Computed values

A Si substitutional on vanadium in Ta9VO25 [I-4] was studied in DD-RSH-CAM (remark: further charges may be stable), where its transition level above valence band (+1/0) equals 1.44 eV and its transition level below conduction band (+1/0) equals 3.84 eV.

Within r2SCAN + spin-orbit coupling, Hf2NbFe8Al [R3m] is found to have an orbital moments (spins along c, Nb) of -0.041 μB, an orbital moments (spins along c, Al) of -0.005 μB, an orbital moments (spins along a, Nb) of -0.029 μB and an orbital moments (spins along a, Al) of -0.003 μB.

FePd2Se2 [Ibam] was studied in r2SCAN + spin-orbit coupling, where its magnetic anisotropy constant equals 0.11 MJ/m³ and its magnetic anisotropy energy equals 0.059 meV per magnetic atom.

Within HSE06 + spin-orbit coupling, hole-type charge carriers in Sb4Se3 [R-3m] is found to have a Seebeck coefficient at 300 K (doping 1e+20 per cm³) of 17 μV/K and a Seebeck coefficient at 300 K (doping 1e+21 per cm³) of -4 μV/K.